Calculations on an O atom (bonded to 4 In; 3.89 Å from the defect) at two interstitial H from a split H2 (charge 0; as one H on metal and a hydroxyl; the metals nearest to either H are In at 1.8 Å, In at 2.6 Å, In at 2.6 Å, In at 2.6 Å and In at 2.7 Å) in In-Ga-Zn oxide (amorphous, 4:1:1 metal atomic ratio) with r²SCAN (remark: not checked against measurements; a learned potential made the glass; with the core hole its sign may differ) yield an O 1s BE shift (initial state only) vs. mean O BE of the defect-free film of -0.12 eV and an initial-state O 1s core-level binding energy shift relative to the same atom in the defect-free structure of 0.12 eV.
Calculations on an O atom (bonded to 2 In, 1 Ga and 1 Zn; 2.53 Å from the defect) at an O vacancy holding one H (charge +1; as H on metal; the missing O was bonded to 3 In and 1 Ga; nearest metals Ga at 1.9 Å, In at 2.2 Å, In at 2.3 Å, In at 2.7 Å and Zn at 3.0 Å) in amorphous In-Ga-Zn oxide (In:Ga:Zn = 3:1:2) with r²SCAN (remark: such values missed their lab check; a learned potential made the glass) yield a ¹⁷O C_Q of 4.27 MHz and a quadrupolar asymmetry of 0.79.